amorphous SiO2 surface with 4.1 OH groups per square nanometer, reaction O-H* + O-B(OiPr)2* → (O)2B(OiPr)* + iPrOH (later ligand exchange; following O-H* + B(OiPr)3 → O-B(OiPr)2* + iPrOH; the grafted B is bonded to one O of the surface), cell area 1.45 nm² by r²SCAN+rVV10 (remark: one patch of a glass that a learned potential made) -> saddle-point distance R(H···O) of the bond formed in the reaction 1.17 Å, saddle-point distance R(B···O) of the bond formed in the reaction 1.65 Å, TS bond length of the scissile O-H bond 1.25 Å, TS bond length of the scissile B-O bond 1.52 Å, lower bound on the imaginary barrier frequency ω‡ 829 cm⁻¹